Within rev-vdW-DF2, cyclo[CCCHCHCH] adsorbed on Mo/Si-terminated tetragonal MoSi2(110) is found to have a minimum adsorbate–surface C–Si distance of 1.88 Å, a minimum adsorbate–surface C–Mo distance of 2.26 Å, a d_max(C-C) within the adsorbate of 1.44 Å and a length of the C–H bond in the adsorbed state of 1.09 Å.
Within rev-vdW-DF2, NiCp2 adsorbed on Ni/Si-terminated NiSi(111) precovered with 1.3 (Cp) per nm² (surface cell area 1.54 nm²) is found to have a minimum adsorbate–surface C–Si distance of 1.98 Å, a max. Ni-C bond length (adsorbate) of 2.17 Å and a d_max(C-C) within the adsorbate of 1.58 Å.
EtCp adsorbed on Co/Si-terminated CoSi2(110) was studied in rev-vdW-DF2, where its minimum adsorbate–surface C–Si distance equals 2.12 Å, its minimum adsorbate–surface C–Co distance equals 2.29 Å and its d_max(C-C) within the adsorbate equals 1.53 Å.